DFT results

YbBi2 in Cmcm by r2SCAN+rVV10 → width of the hyperbolic frequency range 0.00 eV, mean interband ε″ (800–2500 nm) 48
RuFe3Sc2 in R-3m by r2SCAN meta-GGA → width of the hyperbolic frequency range 0.00 eV, mean interband ε″ (800–2500 nm) 41
Ca3Pd2Ag3 in P-62m by r2SCAN meta-GGA → width of the hyperbolic frequency range 0.00 eV, mean interband ε″ (800–2500 nm) 19
Zn2Au in I4/mmm by r2SCAN meta-GGA → width of the hyperbolic frequency range 0.00 eV, mean interband ε″ (800–2500 nm) 36
Zn6Pt2Mg in C2/m by r2SCAN meta-GGA → width of the hyperbolic frequency range 0.00 eV, mean interband ε″ (800–2500 nm) 37
AlPt2SrGe in P4/nmm by r2SCAN meta-GGA → width of the hyperbolic frequency range 0.00 eV, mean interband ε″ (800–2500 nm) 35
SnNi2Tm2 in P4/mbm by r2SCAN meta-GGA → width of the hyperbolic frequency range 0.00 eV, mean interband ε″ (800–2500 nm) 38
Sn4Bi3 in R-3m by r2SCAN+rVV10 → width of the hyperbolic frequency range 0.00 eV, mean interband ε″ (800–2500 nm) 114
SnGa6Mg2 in Imm2 by r2SCAN meta-GGA → width of the hyperbolic frequency range 0.00 eV, mean interband ε″ (800–2500 nm) 66
BaNi2In in Pmma by r2SCAN meta-GGA → width of the hyperbolic frequency range 0.00 eV, mean interband ε″ (800–2500 nm) 30
CoZr3 in Pnma by r2SCAN meta-GGA → width of the hyperbolic frequency range 0.00 eV, mean interband ε″ (800–2500 nm) 54
Al2ErGe2 in P-3m1 by r2SCAN meta-GGA → width of the hyperbolic frequency range 0.55 eV, mean interband ε″ (800–2500 nm) 16
Ti2Ni2In in P4/mbm by r2SCAN meta-GGA → width of the hyperbolic frequency range 0.14 eV, mean interband ε″ (800–2500 nm) 34
NbPt4Zn3 in P4/mmm by r2SCAN meta-GGA → width of the hyperbolic frequency range 0.00 eV, mean interband ε″ (800–2500 nm) 37
AuCu2La2 in C2/m by r2SCAN meta-GGA → width of the hyperbolic frequency range 0.00 eV, mean interband ε″ (800–2500 nm) 47
Ce2Si7 in Cmmm by r2SCAN meta-GGA → width of the hyperbolic frequency range 0.00 eV, mean interband ε″ (800–2500 nm) 62
Nb2Ta8Hf in C2/m by r2SCAN meta-GGA → width of the hyperbolic frequency range 0.00 eV, mean interband ε″ (800–2500 nm) 28
Hf6InSb2 in P-62m by r2SCAN meta-GGA → width of the hyperbolic frequency range 0.00 eV, mean interband ε″ (800–2500 nm) 31
YFeCoSi2 in I-4m2 by r2SCAN meta-GGA → width of the hyperbolic frequency range 0.00 eV, mean interband ε″ (800–2500 nm) 24
Al3GaPd4La2 in P-4m2 by r2SCAN meta-GGA → width of the hyperbolic frequency range 0.00 eV, mean interband ε″ (800–2500 nm) 42
Zn3TiMg2 in P4/mmm by r2SCAN meta-GGA → width of the hyperbolic frequency range 0.00 eV, mean interband ε″ (800–2500 nm) 48
AuPdCa4 in C2/c by r2SCAN meta-GGA → width of the hyperbolic frequency range 0.00 eV, mean interband ε″ (800–2500 nm) 36
Ga2Pt2ScLa in P-3m1 by r2SCAN meta-GGA → width of the hyperbolic frequency range 0.00 eV, mean interband ε″ (800–2500 nm) 31
Zn8CaBa3 in P3m1 by r2SCAN meta-GGA → width of the hyperbolic frequency range 0.00 eV, mean interband ε″ (800–2500 nm) 43